First-principles data

Crystal & Case & Method & Remark & Nuclear quadrupole coupling constant C_Q of ¹⁷O [MHz] & Asymmetry η_Q of the quadrupole coupling tensor \\
\hline
a-InGaZnO₄ (low density, 4.75 g/cc) & O atom (neighbours Ga at 1.88 Å (which has 3 O), Zn at 2.08 Å (4 O), In at 2.18 Å (5 O), In at 2.48 Å (6 O); 2.57 Å from the defect) at an O vacancy holding one H (charge +1; as H on metal; the missing O was bonded to 2 Ga and 1 Zn; nearest metals Ga at 1.7 Å, Ga at 1.9 Å, Zn at 2.3 Å, Ga at 3.6 Å and In at 3.8 Å) & LAK on r2SCAN geometries & such values missed their lab check; a learned potential made the glass & 3.30 & 0.71 \\